DFT results

At the r2SCAN+rVV10 level, rhombohedral BiCl6In2K in R3, #146 shows an electron DOS mass mde of 1.2 m0, a NC (300 K) of 3.2e+19 cm^-3, a gap to the next-higher conduction band of 0.92 eV, a hole effective mass mp* of 3.7 m0, a hole density-of-states effective mass of 5.0 m0 and an effective valence band density of states (300 K) of 2.8e+20 cm^-3.
At the DFT (r2SCAN) level, monoclinic BaCrFSe2 in P21/m, #11 shows an electron DOS mass mde of 1.8 m0, a NC (300 K) of 6.2e+19 cm^-3, a splitting between the lowest CB and the next like-spin CB of 0.13 eV, an energy offset to the CBM of the other spin channel of 0.58 eV, a hole effective mass mp* of 0.78 m0 and a hole density-of-states effective mass of 0.74 m0.
According to DFT (r2SCAN), cubic AsClNa6O5 in F-43m, #216 has an electron DOS mass mde of 0.44 m0, a NC (300 K) of 7.4e+18 cm^-3, a gap to the next-higher conduction band of 2.95 eV and an energy offset between the first and second valence bands of 0.00 eV.
According to r2SCAN+U, tetragonal Cs2O13V5 in I4mm, #107 has an electron DOS mass mde of 5.0 m0, a NC (300 K) of 2.8e+20 cm^-3, a splitting between the lowest CB and the next like-spin CB of 0.09 eV, a hole density-of-states effective mass of 16 m0, an effective valence band density of states (300 K) of 1.7e+21 cm^-3 and an energy separation to the next valence band of the same spin of 1.82 eV.